Within DFT (r2SCAN), hexagonal titanium dioxide (TiO$_{2}$) (space group P6$_{2}$22, hexagonal) is found to have a calculated VBM–CBM gap of 3.87 eV. As measured, TiO2 (anatase, I41/amd) has a band gap of 3.18 eV.
Within DFT-PBEsol, alpha-quartz silica is found to have a Voigt–Reuss–Hill shear modulus of 39.53 GPa, a Hill Young's modulus E$_{H}$ of 82.15 GPa, a relative energy vs. the Ima2 polymorph of -2.81 meV/atom, a Hill-averaged Poisson ratio of 0.039 and an aggregate compressional wave velocity V$_{P}$ of 5.653 km/s. Measurements on SiO2 (P3221) find a shear modulus of 45.6 GPa (quartz, isotropic polycrystalline average), a Young's modulus of 76 GPa (quartz, single crystal, whisker, along whisker axis), a Poisson's ratio of 0.084 (alpha quartz) and a longitudinal speed of sound of 5900 m/s, or 5.9 km/s (quartz).
Within rev-vdW-DF2, trigonal platinum diselenide (PtSe$_{2}$) (space group P$\bar{3}$m1, trigonal) (on the lattice of SnSe2) is found to have a frequency of the lowest Γ-point optical mode (negative values denote imaginary frequencies) of 161.4 cm⁻¹.
tetragonal SrSnTi$_{2}$O$_{6}$ (space group P4/mmm, tetragonal) was studied in DFT (LDA), where its calculated VBM–CBM gap equals 1.50 eV.